{"formula": "Pt", "xc": "SCAN", "bulk modulus K [GPa]": 297, "observed": "bulk modulus = 278.3 GPa (298 K, isothermal)"}
{"formula": "fcc Fe", "sg": "Fm-3m", "xc": "MACE-MPA-0 (machine-learned potential)", "remark": "not the ground state", "bulk modulus K [GPa]": 63, "observed": "bulk modulus = 127 GPa (fcc, zero-pressure term of linear pressure fit, synchrotron X-ray diffraction)"}